Simulation summary

## LaPb2TaO6 (C2/m)
MACE-MPA-0 (machine-learned potential) results
average volume per atom: 15.8 Å³ per atom

## NbWO4 (Cmmm)
DFT (PBEsol) results
length of lattice vector a: 6.982 Å
unit-cell parameter b: 7.042 Å
lattice parameter c: 2.766 Å
calculated density: 8.322 g/cm3
average nearest-neighbor distance ⟨dNN⟩: 1.992 Å